[HSE06@PBE] GeSi2N4 (I-42d), C substituting for N, 1 in 16: calculated E_LUMO − E_HOMO = 2.260 eV, net μ_spin per cell = 1 μ_B, maximum local spin moment = 0.228 μ_B
[PBE] HfTiO4 (P21), (001) surface, 10.1 Å film (remark: doubtful: it includes the strain energy of another functional's geometry): surface formation energy = 2.49 J m-2
[PBEsol+D3] Bi3SbTe6 (Cm), sheet, 1 layer: E_vac − E_CBM = 4.27 eV
[PBEsol] Te₅Se (C2): a-axis lattice constant = 13.73 angstrom, b-axis length = 4.301 angstrom, c-axis lattice parameter = 7.353 angstrom, mass density = 6.469 g/cm3, ⟨dNN⟩ = 2.802 angstrom, lattice angle β of the conventional cell = 122.1 deg
[revPBE] niobium monocarbide (NbC) (P6₃/mmc): N(E) within ~0.2 eV of EF = 0.464 states/eV per atom, average electron speed at the Fermi level = 5.808 10⁵ m/s
[optB88-vdW] TaSiC₂ (P3m1): N(E) within ~0.4 eV of EF = 0.338 states/eV per atom
[PBE] rutile hafnia, (100) surface, 12.0 Å film: E_vac − E_CBM = 3.54 eV; vs experiment: HfO2 (phase not stated): electron affinity = 2.5 eV
[LDA] Mg₄SeTe₃ (P3m1), neutral Mg vacancy (V_Mg) (site 2 of 4), under -1% of biaxial strain in the (0001) plane (on the ordered crystal's own axes), 32-atom cell: calculated width of the largest electronic gap close to EF = 1.692 eV, calculated E_LUMO − E_HOMO = 0.000 eV
[rVV10] MgZrN2 (R-3m), (11-20) surface, 4.8 Å film (remark: doubtful: it includes the strain energy of another functional's geometry): surface formation energy = 2.96 J m-2
[PBE] PdCuSi₂Ge₂ (R3m), Sb replacing Si (Sb_Si) (10-fold site), 1 in 8: N(E) within ~0.4 eV of EF = 0.376 states/eV per atom
[r²SCAN] SiS₂O₆ (P2₁/c) (remark: doubtful): hole conductivity effective mass (directional harmonic mean) = 4.150 m_e
[PBEsol] Rb2KScH6 (Fm-3m), (110) surface, 13.0 Å film: calculated band gap = 2.57 eV
[LDA] NaZnAs (P4/nmm), neutral O interstitial, 24-atom cell, from the pure elements (remark: doubtful: it includes the strain energy of another functional's geometry): formation energy = -2.05 eV
[PBEsol] SnGe₃Te₄ (Cm), (010) surface, 10.6 Å film: calculated band gap = 0.38 eV
[MACE-MPA-0 (machine-learned potential)] In₃AsSb₂ (P3̄m1), (101̄0) surface, 3.5 Å film: surface formation energy = 0.33 J m-2
[PBEsol] InF3 (R-3c), (11-20) surface, 8.1 Å film: IP = 9.58 eV